Simulation summary

GaAs (gallium arsenide) (F-43m, No. 216), interstitial Zn atom at the As-type core of the Frank partial of vacancy character, b = 1/3⟨111⟩, line direction ⟨110⟩, stacking fault on (111), lowest-energy core structure found, one defect per 16.0 Å of dislocation line; DFT-r2SCAN; distance from Zn to its nearest atom (at the core, charge 0) 2.32 Å; Löwdin charge of Zn (at the core, charge 0) 1.18 e; distance of its best site from the core's centre (charge 0) 4.1 Å; excess Voronoi volume of its best site in the clean core (charge 0) 6.5 %